According to HSE06, neutral antisite Zr on the Pt sublattice (Zr_{Pt}) in InPdPtZr (F4̄3m) (32-site supercell) has a density of states within about 0.4 eV of the Fermi level of 0.492 states/eV per atom.
According to PBEsol, ZrNi5As (P4/mmm) has a density of states within about 0.4 eV of the Fermi level of 0.431 states/eV per atom.
According to r2SCAN, PtCo₆Ir (Pmmm) has a density of states within about 0.4 eV of the Fermi level of 0.930 states/eV per atom, a spin polarisation near the Fermi level of -58.85 % and a largest spin moment on one atom of 1.994 μB.
According to N12, ZnAg₄ (C2/m) has a density of states within about 0.4 eV of the Fermi level of 0.262 states/eV per atom.
At the HISS level, W₄NbCN₄ (P3m1) shows a density of states within about 0.4 eV of the Fermi level of 0.313 states/eV per atom.
According to PBEsol, Cd₃CaO₄ (P4/mmm) has a density of states within about 0.4 eV of the Fermi level of 0.154 states/eV per atom.
According to PBEsol, platinum(II,IV) oxide (Pt₃O₄) (Pm3̄n) has a density of states within about 0.4 eV of the Fermi level of 0.670 states/eV per atom.
At the PBEsol level, the neutral O vacancy (V_{O}) in InSc₃O (Pm3̄m) (35-site supercell) shows a density of states within about 0.4 eV of the Fermi level of 0.750 states/eV per atom.
At the HSE06 level, As substituting for Cr in CrIr3 (Pm-3m) (1 in 8) shows a density of states within about 0.4 eV of the Fermi level of 0.524 states/eV per atom, a spin polarisation near the Fermi level of 37.86 %, a net spin moment of the cell of 10.29 μB and a largest spin moment on one atom of 3.027 μB.
According to WC, MoNbZr (Imma) has a density of states within about 0.4 eV of the Fermi level of 1.094 states/eV per atom.
According to r2SCAN, a neutral P-on-Mo antisite (site 3 of 4) in TaWMo4P6 (P1) (36-atom cell) has a density of states within about 0.4 eV of the Fermi level of 0.413 states/eV per atom.
At the HSE06 level, Ca substituting for Pt in PtTe (R-3m) (12.5% Ca) shows a density of states within about 0.4 eV of the Fermi level of 0.398 states/eV per atom.